Calculated properties

According to r2SCAN, V₄Ag₂CaO₁₂ (space group P4/nbm, tetragonal) has a second-order elastic constant C11 of 97.6 GPa, a second-order elastic constant C12 of 52.2 GPa, a second-order elastic constant C13 of 48.8 GPa, a second-order elastic constant C33 of 92.3 GPa, a second-order elastic constant C44 of 25.5 GPa and a second-order elastic constant C66 of 26.1 GPa. According to r2SCAN, Ra₂CmOsO₆ (space group Fm-3m, cubic) has a heat of formation of -2.60 eV per atom. According to HSE06, KErIn2I6 (space group R3) (remark: 4f levels left out) has a calculated band-gap energy of 3.38 eV. According to r2SCAN+rVV10, C₁₂H₈MnN₂Se₃Sn (space group P-1, triclinic) has a second-order elastic constant C44 of 3.0 GPa, a second-order elastic constant C55 of 5.5 GPa, a second-order elastic constant C66 of 10.8 GPa, a second-order elastic constant C14 of 1.1 GPa, a second-order elastic constant C15 of 1.7 GPa and a second-order elastic constant C16 of -2.7 GPa. At the r2SCAN+rVV10 level, C₁₂H₂₄B₂F₈GdNa₅O₂₁ (space group R32, rhombohedral) shows a cell volume per atom of 9.7 Å^3/atom. At the r2SCAN level, ScAg₃Y₂S₆ (space group C2/m, monoclinic) shows an electric field gradient Vzz at Y of 3.41 ×10²¹ V/m², an asymmetry parameter η of the Y EFG tensor of 0.06, an electric field gradient Vzz at Sc of -0.90 ×10²¹ V/m², an asymmetry parameter η of the Sc EFG tensor of 0.30, an unsigned quadrupole coupling constant (QCC) of Sc of 4.77 MHz and a maximum scandium nuclear quadrupole resonance (NQR) frequency of 1.01 MHz. According to r2SCAN, PtVTa₂ (space group Ama2, orthorhombic) has a Ta 5d orbital occupancy per atom of 4.1, a mean energy of the filled tantalum 5d states measured from the Fermi level of -2.67 eV, a V 3d orbital occupancy per atom of 3.9, a mean energy of the filled vanadium 3d states measured from the Fermi level of -1.69 eV, a Pt 5d orbital occupancy per atom of 8.7 and a mean energy of the filled platinum 5d states measured from the Fermi level of -4.74 eV. At the r2SCAN+U level, Sr6Mn5O15 (space group R32) shows a second-order elastic constant C11 of 186 GPa, a second-order elastic constant C12 of 68.7 GPa, a second-order elastic constant C13 of 53.7 GPa, a second-order elastic constant C33 of 286 GPa, a second-order elastic constant C44 of 37.8 GPa and a second-order elastic constant C14 of -4.4 GPa. At the r2SCAN+rVV10 level, MoW₃Se₄S₄ (space group P-6m2, hexagonal) shows an average volume of tungsten atoms by Bader partitioning of 13.3 Å^3, an average volume of molybdenum atoms by Bader partitioning of 13.4 Å^3, an average volume of selenium atoms by Bader partitioning of 23.2 Å^3 and an average volume of sulfur atoms by Bader partitioning of 21.4 Å^3. According to r2SCAN+U, CrCoLa₂O₆ (space group P2₁/c, monoclinic) has an energy above hull (E_hull) of 0.0 meV per atom and a mass density of 7.02 g/cc. At the r2SCAN+SOC level, Th₂Li₃KSe₆ (space group C2/m, monoclinic) shows a valence-band spin splitting Δv of 0.00 meV, a VB spin-splitting coefficient α of 0.00 eV Å, a conduction band spin-splitting energy of 0.00 meV and a spin-splitting strength α in the conduction band of 0.00 eV Å. At the r2SCAN level, Hf4CoCuP2 (space group Pm) shows an abs(m_spin) on Co (SOC) of 0.61 μB.